Calculated properties

At the r2SCAN+rVV10 level, 16-formula-unit rock-salt MgO supercell with 1 Zr_Mg and 2 Li_Mg (lowest-energy configuration found, zero stress, space group Cm, pseudocubic axes with a ≤ b ≤ c) (remark: not checked against measurements; includes local shifts around the defects) shows a mean polar displacement of Mg along a of 0.004 Å, a mean polar displacement of Mg along b of 0.000 Å, a mean polar displacement of Mg along c of 0.005 Å and an ionic polarization from formal charges of 0.9 μC/cm².